Q: What does r²SCAN+rVV10 give for C2H3CuN4S (P2_1/c)?
A: The effective mass of electrons is 9.90 m₀.

Task: estimate the DFT (r2SCAN) result for SrPdIn6 (P4/mmm).
Answer: Fermi-level density of states 0.31 per eV per atom

Q: What does DFT (r2SCAN) give for YAuO3 (Pbcm)?
A: The energy separation between the two highest valence bands is 0.00 eV.

Q: What does DFT (r2SCAN) give for Y2IrZnC (P4/mmm)?
A: The colour parameter L* is 75, the a* coordinate in CIELAB color space is 3, the CIELAB b* is 2 and the C* value in CIELAB color space is 3.

Task: estimate the r²SCAN shifted to the HSE06 gap result for K2Be(SO4)2·2H2O (P2_1/c).
Answer: direct absorption onset at α = 1 μm⁻¹ 8.62 eV, calculated absorption onset energy minus bandgap 1.39 eV, direct absorption onset at α = 10 μm⁻¹ 9.53 eV, optical absorption coefficient for vertical transitions at a wavelength of 589 nm 0.00 per μm and ideal solar cell efficiency for a 0.5 μm thick absorber with direct absorption only 0.0 %

Task: estimate the DFT (r2SCAN) result for Ba2Au3In4Sb (P-4m2).
Answer: average Ba Bader charge 1.31 e, average Au Bader charge -1.10 e, average In Bader charge 0.31 e and average Sb Bader charge -0.58 e

Task: estimate the r²SCAN+U result for ZnFeF4 (Cmmm).
Answer: B/G 3.28, speed of longitudinal sound waves 5.95 km s⁻¹, transverse speed of sound 2.77 km s⁻¹, Debye sound velocity vD 3.12 km s⁻¹, Debye temp. 407 K and glass limit of κ_lat 1.2 W/(m K)

Q: What does hybrid DFT (HSE06) give for MgAl2GeN4 (I-42m)?
A: The calculated smallest direct band-gap energy Eg,dir is 4.71 eV and the calculated fundamental gap including spin–orbit effects is 4.70 eV.

Q: What does DFT (r2SCAN) give for AgAu3Zn8 (Fmmm)?
A: The R at λ = 450 nm is 61 %, the R at λ = 550 nm is 79 %, the R at λ = 633 nm is 81 % and the R at λ = 650 nm is 81 %.

Task: estimate the r²SCAN+U+rVV10 result for LiTlMoBr6 (P-3).
Answer: magnetic moment 0.00 μB per atom

Task: estimate the DFT (r2SCAN) result for Ti6CN3 (P2_1/m).
Answer: unscreened Drude plasma frequency ħω_p 2.33 eV, minimum principal-axis bare plasma energy ħω_p,min 1.85 eV, lowest plasmon frequency 14.22 eV, solar energy absorption of an opaque layer 45 %, visible light transmittance of a 10 nm film 26 % and hyperbolic bandwidth 0.00 eV

Task: estimate the DFT (r2SCAN) result for YSnGe2 (P4/mmm).
Answer: interband part of Im ε(ω) at a photon energy of 0.5 eV 93, interband part of Im ε(ω) at a photon energy of 0.75 eV 88, interband part of Im ε(ω) at a photon energy of 1 eV 50, interband part of Im ε(ω) at a photon energy of 1.25 eV 33, interband part of Im ε(ω) at a photon energy of 1.5 eV 28 and interband part of Im ε(ω) at a photon energy of 2 eV 23

Q: What does DFT (r2SCAN) give for Ti3Ni4Al2 (P-3m1)?
A: The free-carrier plasma frequency is 2.29 eV, the RMS Fermi velocity is 1.68 ×10⁵ m/s, the figure of merit ρ0λ is 17.4 ×10⁻¹⁶ Ω m², the smallest principal plasma frequency is 2.28 eV, the maximum plasma energy ħω_p is 2.31 eV and the ρλ product along the best axis is 16.7 ×10⁻¹⁶ Ω m².

Q: What does DFT (r2SCAN) give for CrFeP (Pnma)?
A: The bulk modulus K is 183 GPa.

Task: estimate the r²SCAN+U+rVV10 result for (NH4)2CrCl5·H2O (Pnma).
Answer: DOS effective mass md* of the conduction band 3.4 m₀, conduction-band effective DOS at room temperature 1.5e+20 cm⁻³, spacing of the two lowest conduction bands in the spin channel of the CBM 0.00 eV, hole effective mass 4.5 m₀, valence-band density-of-states effective mass 5.2 m₀ and valence-band effective DOS at room temperature 3e+20 cm⁻³

Task: estimate the DFT (r2SCAN) result for La2RhIrB2N2 (P-4m2).
Answer: real permittivity ε′ at 633 nm 10 and absorptive part ε2 of the complex permittivity for 633 nm light 13